Simulation summary

[r2SCAN+U] RhVO4 in P21212: magnetisation = 0.00 T
[r2SCAN] tetragonal AcVO4 in #88: density = 6.55 g/cm³, energy above competing phases = 27 meV/atom, cohesive energy = 6.53 eV/atom
[r2SCAN+rVV10] rhombohedral La2SF4 in #166: density = 5.73 g/cm³, cohesive energy = 6.24 eV/atom
[Boltzmann equation in r2SCAN, with Ba's mass set to 87.6] cubic Ba2AlNbO6 in #225, temperature: 300, grain: 20, mass of: Ba, mass: 87.6: mean lattice thermal conductivity at 300 K by the Boltzmann equation in r2SCAN, with one element's mass changed = 8.66 W/(m K), lattice thermal conductivity in its best direction at 300 K by the Boltzmann equation in r2SCAN, with one element's mass changed = 8.66 W/(m K), lattice thermal conductivity in its worst direction at 300 K by the Boltzmann equation in r2SCAN, with one element's mass changed = 8.66 W/(m K), ratio of the best direction's lattice thermal conductivity to the worst's at 300 K by the Boltzmann equation in r2SCAN, with one element's mass changed = 1.00, mean lattice thermal conductivity with one isotope of each element at 300 K by the Boltzmann equation in r2SCAN, with one element's mass changed = 8.69 W/(m K), mean width of the phonons, as a share of their frequency, at 300 K by the Boltzmann equation in r2SCAN, with one element's mass changed = 2.05 %
[r2SCAN] L10 NiPt in P4/mmm: volume = 13.1 Å³/atom
[the Boltzmann equation for a metal (on r2SCAN's electron-phonon coupling, with PBEsol's spin-orbit correction)] tetragonal Zr2Pd3Hg in #99: mean free path of electrons at 300 K = 8.7 nm, phonon-limited resistivity at 300 K in r2SCAN, with any correction for spin-orbit coupling = 25.56 μΩ cm, resistivity at 300 K of a square wire 8 nm wide in r2SCAN, with any correction for spin-orbit coupling = 37.5 μΩ cm, Drude lifetime of the electrons at 300 K in r2SCAN, with any correction for spin-orbit coupling = 15.1 fs, ratio of the highest to the lowest resistivity by direction in r2SCAN, with any correction for spin-orbit coupling = 1.56, phonon-limited resistivity at 300 K along the best direction in r2SCAN, with any correction for spin-orbit coupling = 22.51 μΩ cm
[HSE06] tetragonal TiWO5 in #129: calculated least direct gap = 3.39 eV, calculated band gap with spin-orbit coupling = 3.31 eV, density = 5.31 g/cm³, energy above competing phases = 53 meV/atom
[r2SCAN+rVV10] rhombohedral PtS2 in #166: bulk modulus = 48 GPa
[r2SCAN] La3IrBe3B2 in P-62m: shear modulus = 40 GPa, Young's modulus = 104 GPa
[HSE06] trigonal Be4GeTe5 in #156: calculated band gap = 1.45 eV
[r2SCAN] tetragonal Zn2GeO4 in #122: formation energy = -1.74 eV/atom
[r2SCAN] chalcopyrite BeGeN2(102) surface: surface energy = 2.44 J/m2